At the r2SCAN molecular dynamics level, one impact of a neutral 25 eV Ar atom on Si(100)-(2×1), with one H on each dimer atom, after adding 5.1 HF per nm² (perpendicular incidence, aimed 0.1 Å off the highest Si atom, path 1.17 Å from H (1.0 Å above the top) and 1.29 Å from H (0.5 Å above the top), substrate at 0 K, depths from the host's highest atom, positive downward, negative above) (remark: one trajectory, not a mean) shows an E_kin of the projectile at 1.2 fs of 25.00 eV, an E_kin of the projectile at 7.1 fs of 24.78 eV, an E_kin of the projectile at 13.1 fs of 23.42 eV, an E_kin of the projectile at 19.1 fs of 19.40 eV, an E_kin of the projectile at 25.9 fs of 7.34 eV and an E_kin of the projectile at 27.2 fs of 5.06 eV. At the DD-r2SCAN level, W_Hf–La_Hf in baddeleyite-type hafnium(IV) oxide (most stable configuration of each charge state) (remark: the supercell may bias an open shell's anisotropy; not checked against measurements) shows a sensitivity of the defect formation energy to biaxial tensile strain in the (001) plane, charge state -1, electron chemical potential at the VBM of -240 meV/% and a rate of change of formation energy with axial tensile strain, stress applied along [100] only, charge -1, electron chemical potential at the valence band maximum of -123 meV/%. At the HSE06 on r2SCAN geometries level, an O atom (bonded to 1 In and 2 Ga at 1.88 to 2.12 Å) in amorphous In-Ga oxide (In:Ga = 2:1) (defect-free, quenched sample 7) (remark: such values missed their lab check; a learned potential made the glass) shows an electric quadrupole coupling constant C_Q of the O-17 nucleus of 3.96 MHz. At the harmonic transition-state theory on rev-vdW-DF2 level, the reaction CH3CH2I* → CH2CH2I* + H* on Mo(110) precovered with 10.7 F per nm² (1.12 nm² cell) (remark: this method missed its lab check on clean surfaces' barriers; the layer has a lower arrangement that the search missed; the barrier may be too high, as the path starts above the reactants' lowest state; the layer rearranges into a higher form than its reference, and a lower one may exist) shows a log10 k_fwd (s⁻¹) at 200 °C of 3.2, a log10 k_fwd (s⁻¹) at 300 °C of 4.7 and a log10 k_fwd (s⁻¹) at 400 °C of 5.8. At the r2SCAN+rVV10 level, GaN (wurtzite), Zn content 8.33% and Si content 8.33% of cation sites ((0001) film, -2% biaxial strain, Ga₄₀Zn₄Si₄N₄₈ SQS cell, homogeneous polarization switching via the h-BN-like structure) shows a transition-state volume per cation of 22.04 Å3, a saddle-point c/a ratio of 1.710 and a calculated VBM–CBM gap (at the transition state) of 2.11 eV. At the ωB97M-V/SMD//B3LYP-D4 level, the second intermediate in the aqueous cleavage of the Si-H bond of Si(OH)3-H by NH2O⁻ (3 further explicit waters, etchant at 1 mol/L, associative path; at this point: with the bond broken and a new group on the center) shows an IAO partial charge of the central Si of 1.93 e and an IAO charge on the leaving H of -0.53 e. At the HSE06 level, P_N–Mn_Ga in gallium mononitride (most stable configuration of each charge state) (remark: not checked against measurements) shows a relaxation volume at charge +1, Fermi level at the top of the valence band of 12.7 Å3, a charge-state +1 relaxation volume, Fermi level pinned to the conduction band edge of 18.8 Å3, a sensitivity of the defect formation energy to biaxial tensile strain in the (001) plane, charge state +1, electron chemical potential at the VBM of -331 meV/%, a strain sensitivity of the defect formation energy under [100] uniaxial tensile stress, signed minimum over orientations (q = +1, Fermi level at VBM) of -158 meV/% and a max ∂E_form/∂ε for [100] uniaxial stress, tension positive, maximum taken over orientations, charge state q = +1, ε_F = VBM of -89 meV/%. At the BEEF-vdW + harmonic transition-state theory on rescaled rev-vdW-DF2 geometries and vibrations level, outdiffusion of atomic hydrogen at the aluminum/ruthenium-terminated RuAl(110) surface (from the preferred subsurface site in the top 2.15 Å to the preferred adsorption site, at 1.3 H atoms per nm², without tunneling) (remark: not checked against measurements; almost no barrier, so only a formal rate) shows a lg(k/s⁻¹) at 200 °C of 13.0, a lg(k/s⁻¹) at 300 °C of 13.1 and a lg(k/s⁻¹) at 400 °C of 13.1. According to r2SCAN+rVV10, the band of the O-H stretch of hydrogen-bonded OH bonded to Ge (the higher in wavenumber of 2 such; one mode per cell) at the reacting site before the step Ge-O-H* + Hf(NMe2)4 → Ge-O-Hf(NMe2)3* + HNMe2 (earlier: GeCl4 binds at O-H and loses Cl as HCl, then H2O replaces the grafted group's Cl with OH, releasing HCl (three times)) on α-cristobalite SiO2(101) with 4.9 single silanols per nm² (1.6 nm² cell) (remark: such values missed their lab check in r2SCAN+rVV10; rough for a hydrogen-bonded group) has a Morse-estimated fundamental ν_01 of 3286 cm⁻¹. According to collision-limit rate theory on r2SCAN-D4//ωB97X-D3(BJ), the gas-phase formation of ZrH₂Cl₂ and AlH₂Cl from ZrHCl₃ and AlH₃ via ligand exchange (remark: not checked against measurements; no saddle was found, and the real rate may be far lower; the pair may be trapped as a complex) has a log10 k_∞ at 100 °C (upper limit, k_∞ in cm³ molecule⁻¹ s⁻¹) of -15.7, a log10 k_∞ at 200 °C (upper limit, k_∞ in cm³ molecule⁻¹ s⁻¹) of -14.1, a log10 k_∞ at 300 °C (upper limit, k_∞ in cm³ molecule⁻¹ s⁻¹) of -13.0 and a log10 k_∞ at 400 °C (upper limit, k_∞ in cm³ molecule⁻¹ s⁻¹) of -12.3. According to r²SCAN, Pt_Sn in tetragonal rutile tin(IV) oxide (most stable configuration of each charge state) (remark: not checked against measurements) has a relaxation volume at charge +1, Fermi level at the top of the valence band of -4.4 Å3 and a charge-state +1 relaxation volume, Fermi level pinned to the conduction band edge of 4.2 Å3. At the RPBE//rev-vdW-DF2 level, SiHCl3 adsorbed on Si-terminated Mo3Si(110) precovered with 3.7 N(CH3)2 per nm² (1.35 nm² cell) (remark: the same calculation in rev-vdW-DF2 missed its lab check on clean surfaces; the search may have missed a lower arrangement of the layer; it binds differently on the clean surface) shows a change in adsorption energy relative to the clean surface (positive = weaker binding) of 0.05 eV. At the binary-encounter-Bethe (BEB) theory on G0W0 levels//ωB97X-D3(BJ) level, gaseous SnMe2I2 (name: diiododimethyltin) (remark: this method missed its lab check) shows a maximum total EI cross section of 21.7 Å². According to r²SCAN, an O atom (bonded to 1 In and 2 Ga; 3.98 Å from the defect) at an O vacancy holding one H (charge -1; as H on metal; the missing O was bonded to 2 In and 2 Ga; nearest metals In at 1.8 Å, Ga at 2.0 Å, In at 2.1 Å, Ga at 2.5 Å and Ga at 3.7 Å) in In-Ga-O in the amorphous phase (In:Ga at. ratio 1:2) (remark: not checked against measurements; a learned potential made the glass; metals trap two of the electrons, and in HSE06 such forms are almost never as stable as charge +1; without the cell's charged background, about 0.2 eV higher per unit of positive charge; with the core hole its sign may differ) has an O 1s binding energy shift in the initial-state approximation, relative to the O mean in the pristine film of -0.24 eV and a defect-induced initial-state shift in the O 1s binding energy of the same atom of -0.07 eV. According to RPBE//rev-vdW-DF2, the reaction Ru(chd)(CO)3* → Ru(chd)(CO)2* + CO* on Ru(10-15) precovered with 5.9 O per nm² (1.69 nm² cell, chd: 1,3-cyclohexadiene) (remark: the layer rearranges into a higher form than its reference, and a lower one may exist; the search may have missed a lower arrangement of the layer; it binds differently on the clean surface; the top lies below the separated reactants or products) has an E_TS(covered) − E_TS(clean), both relative to the gas phase of 1.49 eV. At the LAK on r2SCAN geometries level, an In atom (bonded to 5 O and 1 H; to 5 O without the defect; 2.31 Å from the defect) at an O vacancy with one H 3.7 Å away (charge +1; as H on metal; the missing O was bonded to 3 In and 1 Zn; the metals nearest to the vacant site are Zn at 1.6 Å, In at 2.1 Å, In at 2.6 Å, Zn at 3.0 Å and In at 3.0 Å) in amorphous multicomponent oxide with In, Ga and Zn cations in a mole ratio of 5:1:3 (remark: such values missed their lab check, which had only other elements; a learned potential made the glass) shows a ¹¹⁵In NQCC (C_Q) of 307 MHz.